First-principles data

Within GAM, a hafnium dopant on an indium site (Hf_In) (site 1 of 3) in In3GaAl3P7 (Imm2) (site fraction 1/6) is found to have a calculated largest energy gap near the Fermi level of 1.241 eV and a calculated highest occupied to lowest unoccupied eigenvalue gap of 0.000 eV. Within DFT (r2SCAN), a bismuth dopant on a barium site (Bi_Ba) (10-fold site) in BaIrO3 (C2/c) (site fraction 1/6) is found to have a DOS near E_F (about ±0.4 eV) of 0.520 states/eV per atom. Within DD-r2SCANH, Sr4N2HBr (R-3m) is found to have a calculated largest energy gap near the Fermi level of 3.548 eV and a calculated highest occupied to lowest unoccupied eigenvalue gap of 3.548 eV. Within hybrid DFT (HSE06), SrGeF6 (Fm-3m) is found to have an atomic volume of 18.7 Å^3/atom. Within BEEF-vdW, the (111) surface of Ca2Rh6B (Fm-3m) (film thickness 14.0 Å) is found to have a calculated band gap E_g of 0.00 eV. The (11-20) surface of InB2P2As (P3m1) (3.5 Å film) was studied in hybrid DFT (HSE06), where its calculated band gap E_g equals 1.98 eV. Within hybrid DFT (HSE06), the (110) surface of HfIrCuAl (F-43m) (film thickness 6.6 Å) (remark: doubtful: it includes the strain energy of another functional's geometry) is found to have a surface formation energy of 1.79 J m⁻². Ca3MgAg2 (P4/mmm) was studied in DFT (PBEsol), where its bulk elastic modulus equals 34 GPa. Within DFT (PBEsol), the (010) surface of V7Ru5 (Cmmm) (film thickness 6.3 Å) is found to have a surface formation energy of 2.78 J m⁻². Within HISS, the (010) surface of Ag2CdGeSe3Te (Cm) (8.4 Å film) is found to have a calculated E_g^dir of 2.187 eV. Within r2SCAN+SOC, the (100) surface of BaInP (Pnma) (film thickness 11.4 Å) is found to have an E_vac − E_F of 3.45 eV. Within r2SCAN-L, Ga11GeSe6S6 (P3) (far pair) is found to have a calculated largest energy gap near the Fermi level of 0.579 eV and a calculated highest occupied to lowest unoccupied eigenvalue gap of 0.579 eV. A 2D slab of Cu2TiTe3 was studied in r2SCAN-L, where its E_vac − E_F equals 4.48 eV. Within DFT (r2SCAN), Cd8S5SeTe2 (Pmm2) (remark: doubtful) is found to have a directional harmonic mean hole mass ⟨1/m_h*⟩⁻¹ of 0.304 m_0. Within hybrid DFT (HSE06), Ca2Ag (P-62m) (remark: doubtful: it includes the strain energy of another functional's geometry) is found to have a ΔE_f of -0.20 eV atom⁻¹. Within PBEsol+DMFT, a gallium dopant on a platinum site (Ga_Pt) (next to 8 Al and 4 Pt) in MnPt3Al2 (P4/mmm) (site fraction 1/12) is found to have a largest local d moment surviving at long times in the paramagnet of 3.855 μB and a largest instantaneous d-shell moment m_inst of 3.953 μB.